Calculated properties

PBEsol on HSE06 geometries gives the Co_Si defect in zinc-blende Si0.5Ge0.5 (an ordered alloy, charge -1, spin 1, about Cs symmetry, nucleus: Ge with 3 Si at 2.39 to 2.41 Å and 1 Co at 2.41 Å, 2.41 Å from the atom with the most spin) (remark: rough, as it's sensitive to the k-mesh; the isotropic part lacks core polarization) an a_iso(⁷³Ge) of 5.22 MHz and an anisotropic ⁷³Ge hyperfine coupling constant b (A∥ = a + 2b) of 0.98 MHz. DD-PBE0 on HSE06 geometries gives N on Ge's site next to a vacancy of Ge in diamond-cubic Ge (Fd-3m) (at the measured lattice, charge 0, spin 1/2, about Cs symmetry, nucleus: Ge with 4 Ge at 2.44 to 2.48 Å, 5.86 Å from the atom with the most spin, mean of 2 alike) (remark: probably depends on the cell's size; sensitive to the k-mesh; rough, as it's sensitive to the k-mesh; the isotropic part lacks core polarization) an a_iso(⁷³Ge) of -8.81 MHz and an anisotropic ⁷³Ge hyperfine coupling constant b (A∥ = a + 2b) of -2.16 MHz.